Computed values

Task: estimate the r2SCAN result for SrMgPdZn (R3m).
Answer: lattice constant a 4.576 Å and lattice constant c 16.21 Å

Q: What does HISS give for the (100) surface of NaLi2CrO4 (I-42m) (5.0 Å film) (remark: doubtful: this k-mesh is coarse for a metal)?
A: The electron affinity is 3.13 eV.